Calculated properties

## SnRb₄O₄ (P1̄), (101̄)-oriented surface
r2SCAN results
electron affinity (semilocal DFT): 0.35 eV
IE (semilocal DFT): 3.14 eV

## KAlMo₂O₈ (potassium aluminum molybdate) (P3̄m1), (0001)-oriented surface
r²SCAN+rVV10 results
electron affinity (semilocal DFT): 2.37 eV
IE (semilocal DFT): 6.71 eV

## BaZnBO₃F (P6̄), (112̄2)-oriented surface
r²SCAN+rVV10 results
remark: a learned potential puts a cut that couldn't be used 0.19 J/m² lower
electron affinity (semilocal DFT): 1.90 eV
IE (semilocal DFT): 6.08 eV

## AgNbO₃ (silver niobate) (C2/m), (110)-oriented surface
r²SCAN+rVV10 results
electron affinity (semilocal DFT): 5.01 eV
IE (semilocal DFT): 7.02 eV